## Ni$_{4}$Ga$_{3}$Al in P4/mmm
r²SCAN results
n(Ni 3d) per atom summed over filled states: 8.9
centre of gravity of the occupied Ni 3d states with respect to the Fermi energy: -2.25 eV
n(Ga 4s) per atom summed over filled states: 1.1
centre of gravity of the occupied Ga 4s states with respect to the Fermi energy: -7.90 eV
n(Ga 4p) per atom summed over filled states: 2.4
centre of gravity of the occupied Ga 4p states with respect to the Fermi energy: -4.79 eV